Computed values

[r2SCAN meta-GGA] mawsonite (Cu₆Fe₂SnS₈): bulk modulus K = 77 GPa
[DD-RSH-CAM] monoclinic Ca₃AlN₃ (#14): computed band-gap energy = 4.04 eV
[BSE on r2SCAN] Sc3BO6 (Pnma), element: O: redshift of the first oxygen K-edge peak from the conduction band onset by the Bethe-Salpeter equation = 1.1 eV, linear dichroism in O K-edge XAS = 1.52 Mb
[r2SCAN+rVV10] rhombohedral tin disulfide (#166): shear modulus G = 23 GPa, Young's modulus = 57 GPa
[r2SCAN meta-GGA] hexagonal BaAgZn (#187): net spin moment = 0.00 Bohr magnetons per atom
[r2SCAN meta-GGA] Nd5GeSe4 (I4/m), (001) surface: WF = 2.67 eV
[r2SCAN meta-GGA] tetragonal HfZr₄N₅(310) (#87): WF = 2.15 eV
[Boltzmann equation in r2SCAN] orthorhombic lithium orthogermanate (#63): off-diagonal share of the lattice thermal conductivity at 300 K from r2SCAN Boltzmann transport = 5.98 %, κL,max/κL,min at 300 K (r2SCAN, BTE) = 1.39, lowest principal lattice thermal conductivity at 300 K from the phonon Boltzmann equation with r2SCAN force constants = 8.91 W/mK, mean phonon Γ/ω at 300 K (r2SCAN BTE) = 2.01 %, mean phonon thermal conductivity at 300 K calculated with the r2SCAN functional = 10.42 W/mK
[AMSET without the carriers' screening of phonons (r2SCAN's bands fitted to HSE06's, with spin-orbit coupling)] orthorhombic LiInTeS (#24): AMSET hole drift mobility at T = 600 K = 10 cm²/Vs, maximum p-type power factor at 600 K from AMSET = 10.5 μW/(cm K²), thermoelectric power from AMSET for 10¹⁹ holes/cm³ at 600 K = 383 μV/K, peak p-type ZT at 600 K with an assumed lattice thermal conductivity = 0.35, μh (AMSET, 600 K, second-best axis) = 12 cm²/Vs, hole POP scattering rate at 600 K (undoped crystal) = 205.1 per ps
[anisotropic Eliashberg theory in r2SCAN] orthorhombic NaAgAs (#44): Tc (anisotropic Eliashberg, r2SCAN, any SOC correction included) = 0.0 K
[HSE06 with independent particles, at 589 nm] γ-Sr₂GeSe₄, wavelength: 589: refractive index n at 589 nm from the HSE06 band structure (below the direct band gap) = 2.46, optical birefringence at λ = 589 nm calculated from HSE06 bands (provided ħω is below the direct bandgap) = 0.075
[DFT (PBEsol)] pseudobrookite-type cobalt dititanate(023): surface formation energy = 0.75 J/m^2